DFT results

crystal; symmetry; case; theory; result
MoNbSnSe6; #156; P = 8 GPa; DFT-LDA; density of states within about 0.2 eV of the Fermi energy 0.378 states/eV per atom
NiRuHf2; #123; under biaxial strain of +2% in the (001) plane, other dimensions fixed; DFT (PBE); "density of states within about 0.2 eV of the Fermi energy 0.719 states/eV per atom; average in-plane stress (σxx + σyy)/2 (tensile > 0) 7.401 GPa"
TaZrN2; P4/mmm; -; DFT (PBEsol); density of states within about 0.2 eV of the Fermi energy 0.398 states/eV per atom
C40 TaGe2; -; biaxially strained by -4.5% in the (10-10) plane; DFT (r2SCAN); "density of states within about 0.2 eV of the Fermi energy 0.309 states/eV per atom; ΔE vs. the undeformed cell 92.85 meV per atom; average in-plane stress (σxx + σyy)/2 (tensile > 0) -21.75 GPa"